Within r2SCAN+rVV10, P4/nmm NaMgAs(101) on P212121 As2O5(100), fit 2 is found to have a work of separation of 2.42 J/m², a shortest distance across of 1.96 Å and an interface dipole of -3.40 eV. CoGa₃ (001)/SrHg (100) was studied in r2SCAN+rVV10, where its work of separation equals 2.05 J/m², its shortest distance across equals 3.03 Å and its contact potential equals 1.17 eV. Sr₃SnO (110)/InAs (110) was studied in r2SCAN+rVV10 (remark: this method failed a lab check: work of separation), where its work of separation equals 0.997 J/m². YNi₂ (111)/Cu (111) was studied in r2SCAN+rVV10, where its work of separation equals 3.14 J/m², its shortest distance across equals 2.49 Å and its contact potential equals -1.22 eV. the Cu₂O (110)/Mg₂NF (001) heterointerface was studied in r2SCAN+rVV10 with HSE06 band edges, where its valence offset (film less substrate) equals 0.736 eV and its conduction offset (film less substrate) equals -0.985 eV. CaFI on PtTe2 was studied in HSE06 with r2SCAN's spin-orbit shift, where its calculated lower sheet's gap equals 0.646 eV and its calculated upper sheet's gap equals 5.25 eV. a Mo₃B₂ (201) contact on t-HfO₂ (100) was studied in r2SCAN+rVV10 with HSE06 band edges (remark: this method failed a lab check: a barrier's change between two metals on one substrate), where its electron barrier equals 1.81 eV and its hole barrier equals 4.50 eV. Within r2SCAN+rVV10, IrSi (101)/Te (10-10) (remark: this method failed a lab check: work of separation) is found to have a work of separation of 1.17 J/m².